First-principles data

r2SCAN predicts that Ba2Mg2Al15 in R-3m has a density of 3.17 g/cm³, an energy above competing phases of 30 meV/atom, a cohesive energy of 3.35 eV/atom and a states at Fermi level of 0.36 per eV per atom.

r2SCAN+rVV10 predicts that In5Se in C2/m has a net magnetic moment of 0.00 μB per atom.

PBEsol+DMFT at 600 K with U = 4 eV, paramagnetic predicts that FeWN2 in P6_3/mmc (u: 4.0, double counting: following, bands: pbesol, kelvin: 600) has a paramagnet's gap by DMFT of 0.0 eV, a paramagnet's largest lasting local moment along one axis by DMFT of 3.47 μB and a largest instantaneous local moment along one axis by DMFT of 3.59 μB.

r2SCAN predicts that Be35FeSe36 in P1 has a net magnetic moment of 0.00 μB per atom.

r2SCAN gives Ba2C in C2/m a density of 3.99 g/cm³, a cohesive energy of 3.42 eV/atom and a states at Fermi level of 0.507 per eV per atom.

r2SCAN+U+rVV10 (on a learned potential's structures, which DFT didn't relax again where its forces were small, with any size correction from that potential's own relaxations) gives inverse spinel nickel ferrite in P4_122 (ion: O, by: vacancy, directions: 1) (remark: here with no correction for the supercell's size) a migration barrier for O by vacancies along the easiest path of 0.92 eV.

r2SCAN+rVV10 predicts that titanium monoboride in Cmcm has a formation energy of -0.90 eV per atom. Measurements on TiB (Pnma) find a formation enthalpy of -167.2 kJ/mol (SHS calorimetry).

r2SCAN predicts that an AcTiGe3(10-10) slab in P6_3/mmc has a work function of 3.78 eV.

PBEsol gives the (101) surface of Pd5InAs in P4/mmm a work function of 4.56 eV.

r2SCAN+rVV10 predicts that Sn2Ge3Te5 in R3m has a volume of 29.0 Å³ per atom.

the study of doping limits (r2SCAN, against HSE06's band edges) gives Cu2HgSnTeS3 in Cm a n-type doping limit below the conduction-band bottom of -0.19 eV, a p-type doping limit above the valence-band top of 0.03 eV and a lower doping limit of -0.19 eV.

r2SCAN predicts that Sc2Pt3Si5 in Ibam has a volume of 16.2 Å³ per atom.

r2SCAN+rVV10 predicts that copper chromium selenophosphate in C2 has a volume of 22.2 Å³ per atom.

r2SCAN gives Si as a dilute alloying solute in Ga2Hf5N3 in R-3m a heat of solution of Si on N's site of 1.67 eV, a heat of solution of Si on N's site at saturation of 2.86 eV and a change of volume by one atom of Si on N's site of 15.3 Å³.

r2SCAN predicts that Nd2CuGe3 in Fmmm has a formation energy of -0.80 eV per atom.

PBEsol predicts that In8BiAs7 in F-43m has a net magnetic moment of 0.00 μB per atom.

r2SCAN+rVV10 gives Al(SO4)F in P-1 an electrons' distance to the next band at their edge of 1.92 eV, a holes' least distance to the next band, among the states near their edge of 0.05 eV, a hole mass in the lightest direction of 2.17 mₑ, a hole mass in the heaviest direction of 49.54 mₑ, a distance from the holes' edge to the other spin's of 0.00 eV and a holes' distance to the next band at their edge of 0.18 eV.

HSE06 gives SrMg2O3 in Immm a calculated least direct gap of 4.99 eV, a calculated band gap with spin-orbit coupling of 4.99 eV, a density of 4.19 g/cm³ and an energy above competing phases of 70 meV/atom.

r2SCAN gives the (101) surface of BaPd2Sb in Pnma (slab: large) an adsorption energy of H2O by r2SCAN of -0.82 eV, an adsorption energy of NH3 by r2SCAN of -0.68 eV and an adsorption energy of H2O less that of NH3 by r2SCAN of -0.14 eV.

r2SCAN gives thallium selenate in Pnma a hole self-trapping energy of 0.897 eV and a depth of the self-trapped hole's level of 2.08 eV.

r2SCAN+U predicts that Mg7NiO8 in P4/mmm has a bulk modulus of 171 GPa.

r2SCAN predicts that an Er4AlS2(012) slab in Cmcm has a surface energy of 1.11 J/m².

r2SCAN, harmonic gives Mg18Hg17SnS36 in C2 a lowest optical phonon at Γ (negative if imaginary) by r2SCAN of 11 cm⁻¹, a highest phonon at Γ without the LO shift by r2SCAN of 375 cm⁻¹, a most imaginary phonon (negative, or 0 if there is none) by r2SCAN of 0 cm⁻¹, a top of the phonon spectrum by r2SCAN of 380 cm⁻¹, a mean phonon frequency by r2SCAN of 194 cm⁻¹ and a ratio of the lowest phonon gap's upper edge to its lower (1 if there is no gap) by r2SCAN of 1.05.

HSE06, as a correction to r2SCAN+rVV10 gives a ZnInAsTe(11-20) slab in R3m (atoms: as cut) an ionisation energy by HSE06 of 5.05 eV and an electron affinity by HSE06 of 3.91 eV.